monoclinic Cl₅Lu₂STl in P2/c, spin polarisation off / DFT-PBE / volume: 32.1 Å³/atom
CsZn2AlTe4 in P2 / DFT-PBE / volume: 41.0 Å³/atom
monoclinic Cs₃LuO₃ in C2/m / r2SCAN+rVV10 / net magnetic moment μ: 0.00 μ_B/atom
rhombohedral BO₃Sb in R3 / DFT-PBE / ΔH_f: -1.83 eV per atom